First-principles data

When SrPd₃Al₂ [Cmcm] is calculated with r²SCAN, the colour parameter L* is 83, the a* value is 1, the yellowness (b*) is 11 and the chroma C* is 11.